Calculated properties

Q: What does ωB97X-D3(BJ) give for the gas-phase reaction Ti(N(CH3)2)4 + C6H5OH → Ti(OC6H5)(N(CH3)2)3 + HN(CH3)2 (second reactant: a molecular model of a phenolic hydroxyl; surface modeled: an oxidised carbon mask, or a resist)?
A: The ΔS of reaction at 1 bar and 298 K is -1.7 J/(mol K) and the change in zero-point energy on reaction is 3.4 kJ mol⁻¹.

Task: estimate the PBEsol result for lutetium-doped wurtzite GaN (33.3% of cation sites) ((0001)-oriented film at +3% biaxial strain, single Ga32Lu16N48 special quasirandom structure) (remark: not checked against measurements).
Answer: lattice parameter a 3.460 angstrom and c 5.090 angstrom

Q: What does r²SCAN ΔSCF give for the H_i–O_Se complex in 2H-tungsten diselenide (2H polytype, at the measured lattice, charge -1, atom: O with 1 H at 1.00 Å and 3 W at 2.21 Å, part of the defect) (remark: such values missed their lab check)?
A: The O 1s binding energy minus that of oxygen substituting for selenium in charge state 0 is 1.06 eV, the O 1s BE shift due to initial-state effects, relative to the O-on-Se defect at q = 0 is 0.62 eV and the final-state component of the O 1s CLS (vs. O_Se with q = 0) is 0.44 eV.

Task: estimate the PBEsol ΔSCF on HSE06 geometries result for an O atom (bonded to 2 Si at 1.61 Å with an angle of 145°; 3.5 Å from the defect's centre; 5.0 Å into the amorphous SiO2 from the interface) at an O vacancy (charge 0; 3.4 Å into the amorphous SiO2 from the interface) in a stack of SiO2 on (110) silicon (remark: atoms' shifts narrowly missed their lab check; one small model of the interface).
Answer: O 1s core-level shift (CLS) referenced to the same atom in the defect-free cell -0.10 eV, O 1s ΔBE, initial-state part (with defect minus without, same atom) -0.10 eV and screening part of the defect-induced O 1s core-level shift (same atom, with vs. without the defect) 0.00 eV

Q: What does scalar-relativistic r²SCAN give for an isolated pair of neutral V and Se atoms (lowest electronic state found)?
A: The HOMO energy at 1.2 Å is -3.54 eV, the HOMO energy at 1.3 Å is -3.55 eV, the HOMO energy at 1.4 Å is -3.88 eV, the HOMO energy at 1.5 Å is -3.74 eV, the HOMO energy at 1.6 Å is -3.77 eV and the HOMO energy at 1.8 Å is -4.05 eV.

Q: What does LDA give for the 16-formula-unit anatase TiO2 cell containing 2 Er_Ti and 1 oxygen vacancy (V_O) (stress-free, lowest-energy arrangement identified) (remark: the same calculation in r2SCAN+rVV10 missed its lab check; the rutile cell can't hold a distortion that may lower it; the anatase cell is probably only metastable; these methods wrongly put other TiO2 phases below rutile)?
A: The ΔE vs. rutile is -20.7 meV per formula unit.

Q: What does LDA give for t-phase HfO2 (space group P42/nmc) (pinned to the (101) surface mesh of the polar phase at +1% biaxial strain, own lowest-energy film orientation) (remark: not checked against measurements)?
A: The average ion-clamped dielectric constant ε∞ is 5.21.

Task: estimate the r²SCAN-D4//ωB97X-D3(BJ) result for the gas-phase dissociation Mo(iPrCp)2 → Mo(iPrCp) + iPrCp (remark: not checked against measurements).
Answer: D_0 5.20 eV

Task: estimate the HSE06 ΔSCF on r²SCAN geometries result for an In atom (neighbours O at 2.01, 2.10, 2.16, 2.32 and 2.45 Å; nearest metal In at 3.08 Å) in amorphous phase of In-Ga-Zn-O with 2:1:1 cation stoichiometry (quenched, defect-free, sample ID 3) (remark: not checked against measurements; a learned potential made the glass).
Answer: ΔEB(In 3d) with respect to the pristine-film In average 0.75 eV

Q: What does PBEsol on rescaled r²SCAN geometries give for the bound O–vacancy pair, with the vacancy on the Al site, in Mo3Al (No. 223) (relative to the defect-free crystal, O adjacent to 4 Mo, H2O as O source and H2 as by-product, pure Al as reservoir for the removed Al) (remark: not checked against measurements)?
A: The dissolution energy neglecting zero-point vibrations is 4.55 eV and the heat of solution with the ZPE correction calculated in r2SCAN is 4.33 eV.

Task: estimate the HSE06 ΔSCF on r²SCAN+rVV10 geometries result for an N atom (in C4H14N3Sn; bonded to 2 H and Sn; accepting an H bond from O) of the adsorbed product of the step O-Sn(NMe2)3* + NH3 → O-Sn(NH2)(NMe2)2* + HNMe2 (earlier: Sn(NMe2)4 binds at O-H and loses NMe2 as HNMe2) on α-cristobalite SiO2(101) with 4.9 Q³ silanols/nm² (surface coverage 0.61 nm⁻²) (remark: not checked against measurements; the product may have lower forms).
Answer: XPS chemical shift of N 1s vs. N bonded to 3 H in NH3(g) -0.74 eV

Task: estimate the PBEsol on r²SCAN+rVV10 geometries result for the (10-10)-oriented 180° domain wall in Al0.926Sc0.037Y0.037N with the wurtzite structure (inversion domain boundary of zigzag IDB* type, one randomly generated alloy arrangement with 216 sites) (remark: not checked against measurements).
Answer: DW energy 213 mJ/m² and average domain wall migration barrier per unit area for a one-step advance of a flat wall 478 mJ/m²

Task: estimate the PBEsol result for random substitution of nitrogen by oxygen in ditantalum nitride (No. 164) (3.0 defects per 100 lattice sites, i.e. 9% of the N sublattice).
Answer: density of states at the Fermi level 0.40 states/(eV atom)

Task: estimate the RPBE//rev-vdW-DF2 result for the reaction Mo(HN(CH3)2)(N(CH3)2)2N* → Mo(N(CH3)2)2N* + HN(CH3)2* on Mo/N-terminated β-Mo2N(001) (remark: only an estimate, as no saddle converged).
Answer: activation barrier relative to the adsorbed reactant 1.08 eV

Task: estimate the PBE0-D3(BJ)//ωB97X-D3(BJ) result for the gas-phase ion-pair formation e⁻ + Mo(NtBu)2(NH2)2 → Mo(NtBu)2(NH2)⁺ + NH2⁻ + e⁻ (remark: not checked against measurements).
Answer: thermochemical reaction threshold ΔE(0 K) 9.56 eV

Q: What does r2SCAN give for a Zn atom (bonded to 4 O; 3.53 Å from the defect) at interstitial H (charge -1; as H on metal; nearest metals In at 1.9 Å, In at 2.3 Å, Ga at 3.2 Å, In at 3.2 Å and In at 3.3 Å) in InGaZnO4 (amorphous, low density, 5.53 g/cm³) (remark: not checked against measurements; a learned potential made the glass; usually not the lowest form at this charge; without the cell's charged background, about 0.2 eV higher per unit of positive charge; with the core hole its sign may differ)?
A: The initial-state chemical shift of the Zn 1s binding energy from its mean in the defect-free film is -0.13 eV and the initial-state Zn 1s core-level binding energy shift relative to the same atom in the defect-free structure is 0.02 eV.

Task: estimate the PBEsol with a finer k-mesh on r²SCAN+rVV10 geometries result for an orthorhombic (Pca2_1) HfO2(001) ferroelectric capacitor with N-terminated VN(111) electrodes at zero bias (8 cation layers, rock-salt VN strained to match the film, abrupt interfaces, single domain, polarization referenced to cubic fluorite) (remark: the same calculation in r2SCAN+rVV10 missed its lab check; an electrode reconstructed; includes any change in the interface's bonding).
Answer: ΔΦB for electrons (P away from electrode − P toward electrode) -1.45 eV

Q: What does r2SCAN give for I trapped at a vacancy in Cu (Fm-3m) (vacancies in equilibrium, under 1 bar each of HI and H2, if no compound forms) (remark: not checked against measurements)?
A: The log₁₀ solubility of I (I/host atomic ratio) at 100 °C is -46.6, the log₁₀ solubility of I (I/host atomic ratio) at 400 °C is -28.1 and the log₁₀ solubility of I (I/host atomic ratio) at 800 °C is -19.5.

Q: What does ωB97M-V//PBE0-D3(BJ) give for the gas-phase reaction InH2(CF3) → InH + CHF3 (remark: not checked against measurements)?
A: The enthalpy of activation at 298 K (one step) is 233.1 kJ mol⁻¹, the Gibbs activation energy of the one-step reaction at 298 K and 1 bar is 232 kJ mol⁻¹, the Gibbs activation energy of the one-step reaction at 500 K and 1 bar is 231 kJ mol⁻¹ and the Gibbs activation energy of the one-step reaction at 700 K and 1 bar is 231 kJ mol⁻¹.

Task: estimate the PBE0-D3(BJ) on r²SCAN+rVV10 geometries result for the reaction Si-C + H2O → Si-OH + H-C of one molecule with one Si-C bond in Si40C44H60 model of a-SiC:H at 42 at% H (scissile bond 1.92 Å, one site picked for a low-lying TS, Si reaction center bound to 1 H and 3 C, departing C bound to 4 Si at 82°, 110° and 130° from the scissile bond) (remark: barely checked against measurements; the glass is a bond-switching model; probably about 0.2 eV too low, to judge by coupled cluster on molecules).
Answer: energy of the activated complex relative to the free gas and the bare glass 1.00 eV and activation energy Ea from the lowest-energy pre-reaction state at the bond 0.97 eV

Task: estimate the r²SCAN+rVV10 result for polar orthorhombic (Pca21) ZrO2 with Gd on 6.25% of the cation sites, Ge on 3.12% of the cation sites and compensating vacancies on 1.56% of the O sites (stress-free, one quasi-random Zr29Gd2GeO63 cell, uniform polarization reversal with the polar and spacer layers swapping roles) (remark: not checked against measurements).
Answer: switching barrier Eb 30.0 meV per formula unit, reaction energy of polarization switching, E_final − E_initial, without dopant rearrangement 23.2 meV per formula unit and switched charge density along c divided by two (Ps) 44.8 μC/cm²

Q: What does r²SCAN-D4//ωB97X-D3(BJ) give for the gas-phase dissociative electron attachment e⁻ + Mn(MeCp)(CO) → Mn(CO) + MeCp⁻ (remark: not checked against measurements; a ligand is only loosely held, with no true bond)?
A: The thermochemical reaction threshold ΔE(0 K) is 2.33 eV.

Q: What does HSE06 (partly with r²SCAN force constants) + T-matrix and Boltzmann transport give for the O vacancy in magnesium oxide (q = +2, n_def = 1 × 10²⁰ cm⁻³, no scattering by free carriers) (remark: the same calculation in r2SCAN missed its lab check on dopants that give free carriers; the defect's scattering is probably a little low; a lower structure may have been missed; this charge state may not be the stable one)?
A: The phonon thermal conductivity at 300 K with mean free paths limited to 20 nm by boundary scattering is 16.5 W/m-K, the phonon thermal conductivity at 300 K with mean free paths limited to 100 nm by boundary scattering is 25.8 W/m-K and the phonon thermal conductivity at 300 K with mean free paths limited to 1000 nm by boundary scattering is 34.9 W/m-K.

Task: estimate the HSE06 (relaxed in HSE06) + transition-state theory with r²SCAN prefactors result for amorphous Ga2O3 containing an H_i defect (mean over samples) (remark: a learned potential made the glass; the activation energy is too high, to judge by measurements).
Answer: base-10 logarithm of the defect diffusivity in cm²/s at 100 °C in the +1 charge state -19.1, base-10 logarithm of the defect diffusivity in cm²/s at 200 °C in the +1 charge state -15.4, base-10 logarithm of the defect diffusivity in cm²/s at 300 °C in the +1 charge state -13.0 and base-10 logarithm of the defect diffusivity in cm²/s at 400 °C in the +1 charge state -11.3